| crystal | symmetry | system | method | remark | result |
|---|---|---|---|---|---|
| PtAl2 | Fm-3m | free-standing 0.46 nm diameter [110] nanowire, 4 atoms per repeat, as Al3Pt | RPBE on rescaled r2SCAN geometries | - | electronic density of states at the Fermi energy, N(EF) 0.924 states/(eV atom) |
| Al3Zr | I4/mmm | isolated 5.38 nm thick (001) slab, D0_23 structure, 37-layer slab, both surfaces Al-terminated, cut plane 2.14 Å above the next mixed Al/Zr layer | r²SCAN | - | electronic density of states at the Fermi energy, N(EF) 0.298 states/(eV atom) |
| Pd2Al3 | P-3m1 | free-standing 1.05 nm thick (11-20) film, 5 atomic layers | RPBE on rescaled r2SCAN geometries | - | electronic density of states at the Fermi energy, N(EF) 0.335 states/(eV atom) |
| CuAl2 | I4/mcm | free-standing 3.11 nm thick (110) film, 29 atomic layers, both faces Al-terminated and cut 1.35 Å above the next Al layer, with 4.9 H atoms/nm² adsorbed in an ordered layer on the top face | PBEsol on rescaled r2SCAN geometries | - | DOS(EF) normalised by the number of atoms in the conductor 0.325 states/(eV atom) |
| amorphous Co35Mo65 (a-Co35Mo65) | - | melt-quenched, ferromagnetic initial moments | r2SCAN on PBEsol geometries | this functional tends to overestimate metals' moments; a learned potential made the glass | Fermi-level density of states 0.93 states/(eV atom) |
| RhAl | Pm-3m | randomly distributed substitutional W on Rh sites, 12% of Rh sites, equivalent to 6.1 per 100 total lattice sites | LDA on PBEsol geometries | - | electronic density of states at the Fermi energy, N(EF) 0.29 states/(eV atom) |
| RuAl | Pm-3m | randomly distributed substitutional Pt on Ru sites, 6% of Ru sites, equivalent to 2.8 per 100 total lattice sites | r2SCAN on PBEsol geometries | - | electronic density of states at the Fermi energy, N(EF) 0.72 states/(eV atom) |
| TaP | I41md | free-standing 3.04 nm thick (112) film, 28 atomic layers, unlike faces with the top one Ta-terminated | PBEsol + non-self-consistent spin-orbit coupling on rescaled r2SCAN geometries | functionals differ widely on its moments | electronic density of states at the Fermi energy, N(EF) 0.256 states/(eV atom) |
| Au | Fm-3m | isolated 1.19 nm thick (111) slab, 5 atomic layers thick, top surface covered by an ordered chlorine overlayer at 6.8 atoms nm⁻² | PBEsol + non-self-consistent spin-orbit coupling on rescaled r2SCAN geometries | - | DOS(EF) normalised by the number of atoms in the conductor 0.386 states/(eV atom) |
| NiAl | Pm-3m | randomly distributed substitutional In on Al sites, 12% of Al sites, equivalent to 6.1 per 100 total lattice sites | LDA on PBEsol geometries | - | electronic density of states at the Fermi energy, N(EF) 0.39 states/(eV atom) |
| Cu | Fm-3m | randomly placed Rh atoms on Cu sites, 12.0 per 100 lattice sites | GGA-PBEsol | - | electronic density of states at the Fermi energy, N(EF) 0.42 states/(eV atom) |
| Nb3Al | Pm-3n | randomly located aluminum vacancy defects (V_Al), 25% of Al sites, equivalent to 6.2 per 100 total lattice sites | LDA on PBEsol geometries | the lattice partly rebuilt itself on relaxing; not fully relaxed | electronic density of states at the Fermi energy, N(EF) 1.1 states/(eV atom) |